{"formula": "amorphous phase of WO₃", "case": "reaction W-O + H2O → W-OH + H-O of one molecule with one W-O bond, 3-bond average, typical sites", "xc": "rev-vdW-DF2 on r2SCAN+rVV10 geometries", "remark": "barely checked against measurements; a learned potential made the glass; its cells are open ones, with large voids; probably about 0.2 eV too low, to judge by coupled cluster on molecules; the search is unsure in glasses with a metal; at some sites the attacked bond doesn't fully break; at some sites a higher saddle may lie on the way", "transition-state energy (relative to the free gas and the empty glass) [eV]": 0.46}
{"formula": "ScN", "sg": "Fm-3m", "case": "brittle cleavage parallel to the (100) crystallographic plane, interlayer spacing 2.25 Å at the cut, mixed Sc/N termination on both faces", "xc": "DFT (r2SCAN)", "remark": "on a k-mesh that may miss the band edges", "computed band gap (rigidly separated, far apart) [eV]": 0.33}
{"formula": "single interstitial Hf atom in a-WSi₂", "case": "initial guess: largest voids, structure relaxed, mean across sites", "xc": "DFT (r2SCAN)", "remark": "this method missed its lab check; a learned potential made the glass; single hops understate the barrier to diffusion", "barrier of the easiest single hop [eV]": 1.62, "solution energy at the easiest hop's saddle (against bulk Hf) [eV]": 0.39}
{"formula": "transition structure for formation of RuOClF₃ and SiH₂ClF via gas-phase ligand exchange of RuOF₄ with SiH₂Cl₂", "case": "elementary reaction 2 of 2 in the spin-singlet route", "xc": "ωB97X-D3(BJ)", "Ru-F distance (bond that the reaction breaks) [Å]": 2.13, "Ru-F Mayer bond order (bond that the reaction breaks)": 0.36, "Si-Cl distance (bond that the reaction breaks) [Å]": 2.31, "Si-Cl Mayer bond order (bond that the reaction breaks)": 0.60, "Ru-Cl distance (bond that the reaction forms) [Å]": 2.35, "Ru-Cl Mayer bond order (bond that the reaction forms)": 0.75}
{"formula": "monoclinic HfO₂", "case": "nearest-neighbor Hᵢ–Oᵢ pair, total spin moment of 1 μB in the -2 charge state and 0 μB in the -3 charge state, with a metastable structure in the -3 charge state", "xc": "DFT (r2SCAN)", "remark": "one charge is never the lowest (negative U); the pair isn't bound at some charges; this method missed its lab check", "transition level above valence band (-2/-3) [eV]": 2.79, "transition level below conduction band (-2/-3) [eV]": 1.80}
{"formula": "bilayer of ZrSSe (Se-Zr-S from the bottom) on ZrSSe (S-Zr-Se from the bottom) in AbC AbC stacking", "case": "anion positions in capital letters, lowest atomic plane first", "xc": "DFT-LDA", "remark": "not checked against measurements", "computed band gap [eV]": 0.40}
{"formula": "Nb_6/α-cristobalite SiO₂(101) with 4.9 single Si–OH groups per nm²", "case": "lowest-energy structure found, unreacted with the surface", "xc": "r2SCAN+rVV10", "remark": "this method missed its lab check; may include a change of the surface itself; rests on an intact structure that is metastable against reacting with the surface", "energy to detach one atom as an isolated adatom [eV]": 3.92}
{"formula": "amorphous Ga-Zn mixed oxide with a molar Ga-to-Zn ratio of 1:1", "case": "Ga atom (bonded to 5 O at 1.90 to 1.99 Å), quenched, defect-free, sample ID 4", "xc": "LAK on r2SCAN geometries", "remark": "such values missed their lab check; a learned potential made the glass", "quadrupole coupling C_Q of ⁷¹Ga [MHz]": 15.5}